Simulation summary

Within a mean-field microkinetic model on r2SCAN+rVV10//rev-vdW-DF2 (worse than guessing on published processes), thermal ALD of Ir on Ir(211) using CpIr(1,3-butadiene) and N2H4 (doses: 10 Pa for 2 s then 100 Pa for 10 s, with 5 s purges) (remark: this model missed its lab check; every site acts as a step edge in the model; the precursor already loosens a ligand as it lands; the model has no sink for the precursor's carbon, so any that stays limits growth; self-limited growth) is found to have a net Ir atom uptake per ALD cycle at 400 °C of 4.3 atoms/nm².